At the GGA-PBEsol level, the (010) face of PdIrSi2 in Pmc2_1, orthorhombic (12.1 Å film) (remark: doubtful) shows a WF of 4.4 eV.
According to r²SCAN, a v_Ti× center in SnNb2Ti in P4_2/mmc, tetragonal (32-atom cell) has a mean radial shift ⟨Δr⟩ of the defect's first neighbours (negative if inward) of 0.012 Å and a largest displacement of a host atom of 0.158 Å.
According to HSE06+D3, a 2D sheet of TiS2I2 in C2/m, monoclinic (1 layer) has an EA of 4.6 eV.
At the PET-OMat-S (machine-learned potential) level, NbTaV2O8 in Immm, orthorhombic shows a lowest optical phonon frequency at Γ (imaginary shown as negative) of -91.83 cm^-1.
According to WC, a slab cut parallel to the (010) plane of ordered Ga0.5Al0.5N (about 8 Å thick, with In for the outermost Ga) has a theoretical direct band gap of 1.756 eV.
At the HSE level, Ge substituting for Si in YSi2 in P6/mmm (1 in 16) shows a DOS within ~0.4 eV of E_F of 0.438 states/eV per atom.
According to r2SCAN+D3(BJ)+SOC, a v_Sb× center (3-fold site) in Sb3Se2 in R-3m, rhombohedral (35-atom cell, Sb-rich) (remark: doubtful: it includes the strain energy of another functional's geometry) has a defect formation enthalpy ΔH_f of 0.7 eV.
According to r²SCAN, the (100) surface of ZrIn2Al in I4/mmm (10.3 Å film) has a WF of 4.2 eV.
At the CAM-B3LYP level, SnZnSi2O7 in C2/c, monoclinic shows a theoretical largest spacing between adjacent energy levels near the Fermi level of 8.018 eV and a theoretical ε(lowest unoccupied) − ε(highest occupied) of 8.018 eV.
At the r²SCAN level, MgCd2STe2 in Cm shows an enthalpy of formation of -0.8 eV/atom.
At the r²SCAN level, a neutral O vacancy in ZnInNO in Pmc21 (32-atom cell, from the pure elements) shows a defect formation enthalpy ΔH_f of 3.9 eV.
According to r²SCAN, ordered Cd0.5Zn0.5Se in Pmn2_1, orthorhombic has a mean atomic volume of 25 A^3/atom.
At the PET-OMat-S (machine-learned potential) level, an Al_Cd center (next to 2 Se and 2 Te) in Cd2MgSeTe2 in Imm2, orthorhombic (1 in 10) shows a substitution energy of 0.3 eV.
According to GGA-PBEsol, the (010) face of ordered Mg0.75Zn0.25O in Cm, monoclinic (4.9 Å film) has a surface energy per unit area of 1.4 J/m^2.
At the PBEsol+DMFT level, Co2MnTa in Fm-3m, cubic shows a largest paramagnetic-state d-shell local moment at long times of 3.535 μB and a largest unscreened (instantaneous) d-shell local moment of 3.697 μB.
According to PET-OMAD-S (machine-learned potential), Mg substituting for In (site 2 of 4) in In4AlAsSb4 in P1 (1 in 12) has a substitution energy of 0.0 eV.
At the HSE level, ordered Sn0.5Si0.375Ge0.125 in P3m1, trigonal (remark: doubtful: it includes the strain energy of another functional's geometry) shows an enthalpy of formation of 0.1 eV/atom.
At the GGA-PBEsol level, Bi6Sn3Ce2La in C2/m, monoclinic shows a longitudinal acoustic velocity (polycrystalline average) of 2.996 km s⁻¹, an aggregate shear-wave velocity V_S of 1.443 km s⁻¹ and a Debye temperature Θ_D from the average sound velocity of 159.0 K.
At the r²SCAN level, FeBaSi3 in I4mm, tetragonal (remark: doubtful: it includes the strain energy of another functional's geometry) shows an enthalpy of formation of 0.0 eV/atom.
According to r2SCAN+SOC, the (11-20) face of Ir2Mg4GeSi in P-6m2, hexagonal (8.4 Å film) (remark: doubtful: it includes the strain energy of another functional's geometry) has a surface energy per unit area of 1.4 J/m^2.
According to r2SCAN+SOC, Ti2V4MoWSi4 in Cm (remark: doubtful: it includes the strain energy of another functional's geometry) has a formation energy referenced to the Amm2 phases of TiV2WSi2 and TiV2MoSi2 of 0.166 meV/atom.
According to GGA-PBEsol, the (110) face of AuZr3 in P4/mmm, tetragonal (4.5 Å film) has a DOS within ~0.2 eV of E_F of 1.420 states/eV per atom.
According to GGA-PBEsol, La2PdAs in Cmcm has a DOS within ~0.4 eV of E_F of 0.584 states/eV per atom.
At the HSE level, PdRb2O2 in Cmc2_1, orthorhombic shows a unit cell dimension a of 3.182 Å, a b lattice parameter of 11.44 Å, a unit cell dimension c of 10.13 Å, a D_calc of 5.570 g/cm3, an average nearest-neighbor distance of 2.345 Å and a smallest interatomic separation of 2.060 Å.
According to HSEsol+SOC, the (100) surface of K4OBr2 in I4/mmm (5.1 Å film) has a theoretical direct band gap of 2.321 eV.
At the r²SCAN level, a B_N center (site 7 of 7) in Ti4Zr2HfN7 in R3m, rhombohedral (14.3% B) shows a DOS within ~0.4 eV of E_F of 0.358 states/eV per atom.
According to PBEsol+D3, Sr3Na3AsPSb in P-6, hexagonal (remark: doubtful: it includes the strain energy of another functional's geometry) has an enthalpy of formation of -1.0 eV/atom.
According to HSE, In substituting for Cu in CuPN2 in I-42d (12.5% In) has a unit cell dimension a of 4.615 Å, a unit cell dimension c of 7.562 Å, an average nearest-neighbor distance at the 4-coordinate dopant site of 2.372 Å and a volumetric strain based on volume per atom of 5.188 %.
At the PET-OMat-S (machine-learned potential) level, a Ru_Fe center in epsilon-Fe (1 in 36) shows a substitution energy of 0.3 eV.
According to HSE, Nb substituting for Ag in Ag2ZnSnS4 in I-42m (1 in 10) (remark: doubtful) has a substitution energy of 1.3 eV.
According to r²SCAN, PtRh5 in P4/mmm, tetragonal has a DOS within ~0.2 eV of E_F of 1.357 states/eV per atom.
At the r²SCAN level, Mo5Nb2Ti in I4/mmm, tetragonal shows a mean atomic volume of 16 A^3/atom.